DFT results

Na5ICl4 [I4/m] | r2SCAN+rVV10 | VB1–VB2 splitting 0.00 eV
Li2CaSnS4 [I-42m] | r2SCAN | VB1–VB2 splitting 0.42 eV
CsOsC₃O₃Cl₃ [P2₁/c] | r2SCAN | VB1–VB2 splitting 0.00 eV
Cs₂KHfOF₅ [I4mm] | r2SCAN | VB1–VB2 splitting 0.00 eV
Rb3Sr2PaSe6 [C2/m] | r2SCAN+rVV10 | VB1–VB2 splitting 0.08 eV
MgV2Rh3Sb3 [Cc] | r2SCAN | VB1–VB2 splitting 0.02 eV
Cs2Li3GaO4 [Ibam] | r2SCAN | VB1–VB2 splitting 0.00 eV
Fr3Ca2H7 [I4/mmm] | r2SCAN | VB1–VB2 splitting 0.02 eV
Sr3ReH7 [P63/mmc] | r2SCAN | VB1–VB2 splitting 0.00 eV
KAgLaCl₅ [C2/c] | r2SCAN+rVV10 | VB1–VB2 splitting 0.00 eV
IrTe₆Cl₃ [R3̄c] | r2SCAN+rVV10 | VB1–VB2 splitting 0.00 eV
RbLiSeO₃·2H₂O [P1] | r2SCAN | VB1–VB2 splitting 0.52 eV
Li₂Ga₂GeS₆ [Fdd2] | r2SCAN | VB1–VB2 splitting 0.00 eV
TlCdBr₂Cl [P4/mmm] | r2SCAN+rVV10 | VB1–VB2 splitting 0.10 eV
CaInAlS₄ [Cmcm] | r2SCAN | VB1–VB2 splitting 0.07 eV
C₁₂H₁₀N₂O₃ [P1̄] | r2SCAN+rVV10 | VB1–VB2 splitting 0.34 eV